Formula, Space group, Theory, Remark, Result
Mn2Ti3SnO12, Cmmm, r2SCAN+U, -, bulk modulus 232 GPa
Tb3NiAlO7, P63, r2SCAN+U, 4f moments left out; the magnetic order is undecided, magnetic moment 0.2 μB/atom